Compound & Space group & System & Theory & Remark & Result \\
\hline
hydroxylated α-Al₂O₃(0001) slab carrying 15.3 bridging OH groups per square nanometer of surface & - & Ru atom (in a molecule with no bond to the surface; bonded to 7 C) of intact adsorbed tricarbonyl(1,3-cyclohexadiene)ruthenium, coverage = 0.73/nm2 & r2SCAN ΔSCF on r2SCAN+rVV10 geometries & not checked against measurements; less sure for a transition metal in a compound & core-level Ru 3d5/2 binding-energy shift (relative to Ru bonded to 7 C in gaseous Ru(chd)(CO)3) -0.85 eV; initial-state part of the Ru 3d5/2 shift (relative to Ru bonded to 7 C in gaseous Ru(chd)(CO)3) -0.13 eV; final-state (screening) part of the Ru 3d5/2 shift (relative to Ru bonded to 7 C in gaseous Ru(chd)(CO)3) -0.72 eV \\
vacant O site with NH introduced, near the interface of amorphous HfO₂ on amorphous SiO₂ & - & distance from interface 1 into the amorphous HfO₂: 1.2 Å & TASK & one site in one model; a metastable level in HSE06; the passivant doesn't stay bonded at the defect; the defect moves or rebonds away from this site; includes a wider rearrangement of the stack; an unsure charge correction; the same calculation in HSE06 missed its lab check & transition level above valence band of amorphous HfO2 (+4/+3) 1.64 eV \\
TaSi₂ & P6₂22, no. 180 & palladium impurity atoms dissolved, chemical potentials bounded by the elemental phases or spontaneous vacancy formation, competing compounds not considered & r2SCAN meta-GGA & this method missed its lab check; this route is in doubt & equilibrium activation energy of diffusion by Ta vacancies, from its most stable site (Ta-rich) 10.78 eV; equilibrium activation energy of diffusion by Ta vacancies, from its most stable site (Si-rich) 7.33 eV \\
Ni(CH₃N(CH₂)CH₂CH₂N(CH₃)CH₃)Cl₂* → NiCl₂* + CH₃N(CH₂)CH₂CH₂N(CH₃)CH₃* on the Al-terminated Ni₂Al₃(101̄1) surface & - & - & optB88-vdW//rev-vdW-DF2 & the same calculation in rev-vdW-DF2 missed its lab check & activation barrier from the adsorbed reactant 0.56 eV \\
bare InAs(110) & - & reaction H2S → SH* + H* (dissociative adsorption), 1.57 nm² cell & r2SCAN+rVV10 & - & zero-point correction to the activation barrier (from the adsorbed state) -0.03 eV; zero-point correction to the transition-state energy (relative to the separated reactants) 0.03 eV; zero-point correction to the adsorption energy before reaction 0.06 eV; zero-point correction to the reaction energy (from the separated reactants to the product) 0.04 eV \\
amorphous In-Ga-Zn-O (In:Ga:Zn = 4:1:1) & - & O atom (bonded to 2 In and 1 Ga; 2.63 Å from the defect) at an O vacancy holding two H (charge 0; as two H on metals; the missing O was bonded to 3 In and 1 Zn; nearest metals In at 2.2 Å, Zn at 2.2 Å, In at 2.3 Å, In at 2.5 Å and Ga at 3.2 Å) & r2SCAN meta-GGA & not checked against measurements; a learned potential made the glass; with the core hole its sign may differ & initial-state O 1s binding-energy shift (relative to its element's mean in the defect-free film) -0.52 eV; initial-state O 1s binding-energy shift (relative to the same atom without the defect) 0.04 eV \\
amorphous Ga₂O₃ (a-Ga₂O₃) & - & O atom (bonded to 3 Ga; 2.55 Å from the defect) at an O vacancy (charge 0; the missing O was bonded to 4 Ga; nearest metals Ga at 2.0 Å, Ga at 2.1 Å, Ga at 2.3 Å, Ga at 2.3 Å and Ga at 3.1 Å) & r2SCAN meta-GGA & such values missed their lab check; a learned potential made the glass & quadrupole coupling C_Q of ¹⁷O 4.39 MHz; field-gradient asymmetry η 0.39 \\
bare Cu(111) & - & Al atom (bonded to 4 Cl) of intact adsorbed Al2Cl6, coverage 1.14 per nm² & r2SCAN+rVV10 & partly dissociated, with a bond stretched by over 18%; at best metastable, as a reacted form is lower & shortest bond length Al-Cl 2.08 Å; longest bond length Al-Cl 2.24 Å; height above the adsorbate-free surface's top heavy atom 3.6 Å \\
Ti₅Si₃ & P6₃/mcm, no. 193 & Sb(Si) center, chemical potentials bounded by the elemental phases or spontaneous vacancy formation, competing compounds not considered & optB86b-vdW on r2SCAN geometries & not checked against measurements & solution energy (Ti-rich, Sb from bulk Sb) -1.12 eV; solution energy (Si-rich, Sb from bulk Sb) 0.95 eV \\
gaseous Al(allyl)3 & - & name: tris(allyl)aluminium & binary-encounter-Bethe (BEB) theory on G0W0 levels//ωB97X-D3(BJ) & not checked against measurements & electron energy at the peak of the ionization cross section 68 eV \\
amorphous In-Ga-Zn-O (In:Ga:Zn = 3:2:1) & - & O atom (bonded to 2 In and 1 Ga; 2.75 Å from the defect) at an O vacancy with one H 2.4 Å away (charge -1; as H on metal; the missing O was bonded to 1 In, 1 Ga and 2 Zn; the metals nearest to the vacant site are In at 1.7 Å, In at 1.9 Å, Ga at 2.5 Å, In at 2.5 Å and In at 3.4 Å) & r2SCAN meta-GGA & such values missed their lab check; a learned potential made the glass; it may ionize in a larger cell; metals trap two of the electrons, and in HSE06 such forms are almost never as stable as charge +1 & quadrupole coupling C_Q of ¹⁷O 3.87 MHz; field-gradient asymmetry η 0.32 \\
bare (111)-oriented aluminum surface & - & C atom (in C6H7; bonded to 3 C, and to Al of the surface) of reacted Pt(MeCp)Me3 (split into C3H9Pt (on Al) and C6H7 (on Al)), coverage = 0.91/nm2 & r2SCAN ΔSCF on r2SCAN+rVV10 geometries & not checked against measurements; other products may be lower; a charge-transfer final state, so the main line may lie higher & core-level C 1s binding-energy shift (relative to C bonded to 3 C and Pt in gaseous Pt(MeCp)Me3, after adding the adsorbate-free surface's work function) -1.32 eV; final-state (screening) part of the C 1s shift (relative to C bonded to 3 C and Pt in gaseous Pt(MeCp)Me3, after adding the adsorbate-free surface's work function) -1.73 eV \\